DFT results

formula & system & method & remark & result \\
\hline
otherwise clean Si(001)-2×1 & band of the Si-Si stretch of SiH2 bonded to two Si (mixed with the motion of the slab's own bonds; the lower in wavenumber of 2 such; one mode per cell) at the reacting site before the step SiH2* → Si* + H2(g) (bridging the two atoms of one dimer (Si and Si)), 2.4 nm² cell & r2SCAN+rVV10 & - & mean bond distance of the stretching bonds 2.321 angstrom; longitudinal Cartesian force constant between the bonded atoms 8.8 eV/Å² \\
β-Si3N4(0001) with 6.0 NH2 and 6.0 NH per nm² & band of the antisymmetric C-H stretch of CH3 bonded to Si (6 modes per cell) at the reacting site after the step N-H* + SiMe3Cl → N-SiMe3* + HCl, 1.5 nm² cell & PBEsol & the product may have lower forms & mean bond distance of the stretching bonds 1.104 angstrom \\
amorphous SiO$_{2}$ surface with 4.1 OH groups per nm² & band of the antisymmetric C-H stretch of CH3 bonded to Si (4 modes per cell) at the reacting site after the step O-H* + SiMe3Cl → O-SiMe2Cl* + CH4, in-plane cell area of 1.5 nm² & rev-vdW-DF2 & one small patch, and a learned potential made the glass; the product may have lower forms & mean bond distance of the stretching bonds 1.102 angstrom \\
HfO$_{2}$($\bar{1}$11) (monoclinic, hydroxylated, terminal OH 2.3/nm², bridging OH 2.3/nm²) & band of the Hf-Cl stretch of Cl bonded to Hf (mixed with the skeletal bend at Hf bonded to three Cl and three O; skeletal bend at Hf bonded to Cl and six O; one mode per cell) at the reacting site before the step O-H* + O-HfCl3* → (O)2HfCl2* + HCl (earlier: HfCl4 binds at O-H and loses Cl as HCl), in-plane cell area of 1.3 nm² & r2SCAN+rVV10 & - & mean bond distance of the stretching bonds 2.350 angstrom; longitudinal Cartesian force constant between the bonded atoms 12.4 eV/Å² \\
hydroxylated wurtzite ZnO(0001) slab carrying 5.6 bridging OH groups per square nanometer & band of the Mo-O stretch of O bonded to Mo (one mode per cell) at the reacting site after the step O-H* + MoO2Cl2 → O-MoO2Cl* + HCl, in-plane cell area of 1.1 nm² & rev-vdW-DF2 & the slab has an unscreened polarization field; the product may have lower forms & mean bond distance of the stretching bonds 1.702 angstrom \\
Ge(100)-(2×1), with one OH and one H on each dimer, and every OH on the same side of the row & band of the O-H stretch of weakly hydrogen-bonded OH bonded to Ge (2 modes per cell) at the reacting site after the step O-H* + SiMe3(NMe2) → O-SiMe3* + HNMe2, 1.3 nm² cell & rev-vdW-DF2 & the product may have lower forms & mean bond distance of the stretching bonds 0.983 angstrom \\